Computed values

| crystal | symmetry | case | functional | remark | result | expt. |
|---|---|---|---|---|---|---|
| TaWSSe$_{3}$ | P$\bar{3}$m1, No. 164 | - | rev-vdW-DF2 | doubtful: it includes the strain energy of another functional's geometry | E$_{f}$ -0.76 eV/atom | - |
| fcc Cu | - | - | AM05 | - | single-crystal elastic constant C44 100.8 GPa; polycrystalline Poisson's ratio ν (Hill average) 0.338; longitudinal acoustic velocity (polycrystalline average) 5.264 km s⁻¹; transverse elastic wave velocity in the polycrystal 2.604 km s⁻¹; Debye temperature Θ$_{D}$ from the average sound velocity 389.1 K | C44 = 75 GPa (single crystal, 300 K), Poisson's ratio = 0.35 (fcc), longitudinal speed of sound = 5.01 km/s (298 K), transverse speed of sound = 2300 m/s (298 K), Debye temperature = 342 K (fcc, 0 K, calorimetric) |
| BeHgCuSe3 | Imm2 | - | DFT (PBEsol) | - | calculated energy gap 0.00 eV | - |
| GaF3 | R-3c | - | HSE06@PBE | - | calculated energy gap 7.32 eV | band gap = 9.6 eV (rhombohedral) |
| HfZr$_{5}$C$_{6}$ | C2/m, No. 12 | under biaxial strain of +1.5% in the (100) plane | DFT (PBEsol) | - | density of states N(E) averaged over approximately E$_{F}$ ± 0.4 eV 0.162 states/eV per atom; strain energy 8.185 meV/atom; avg. in-plane stress (+ = tension) 7.192 GPa | - |
| Ba$_{3}$In$_{2}$O$_{6}$ | I4/mmm, No. 139 | uniaxial strain ∥ [100]: +0.75% | DFT (PBEsol) | - | m$_{e}$* 0.31 m0 | - |
| Ni$_{5}$Cu | P$\bar{6}$m2, No. 187 | - | r2SCAN meta-GGA | - | E$_{f}$ 0.05 eV/atom | - |
| VPt$_{2}$SSe$_{5}$ | P3m1, No. 156 | ferromagnetic (10$\bar{1}$0) planes stacked antiferromagnetically | r²SCAN+rVV10 | doubtful: it includes the strain energy of another functional's geometry | energy relative to the solution obtained from ferromagnetic initial spins 41.76 meV per V atom | - |
| Ti3TaCo4Al4 | Pmm2 | - | r2SCAN meta-GGA | - | density of states N(E) averaged over approximately E$_{F}$ ± 0.4 eV 0.922 states/eV per atom | - |
| In2PdHg2Cl8 | C2/m | - | r2SCAN meta-GGA | - | hole effective mass m$_{h}$* harmonically averaged over directions 1.109 m0 | - |
| Ba3Cu6SiGe2 | C2/m | +0.75% biaxial strain in the (001) plane | HSE06 hybrid DFT | - | density of states N(E) averaged over approximately E$_{F}$ ± 0.4 eV 0.298 states/eV per atom; avg. in-plane stress (+ = tension) 1.161 GPa | - |
| Ru$_{3}$Ni$_{3}$Ge$_{2}$Si$_{2}$ | Cm, No. 8 | - | r2SCAN meta-GGA | - | calculated energy gap 0.00 eV | - |